First-principles data

A sheet of WMoTe4 [Pmma] (2 layers) was studied in HSE06@PBE, where its EA equals 3.42 eV.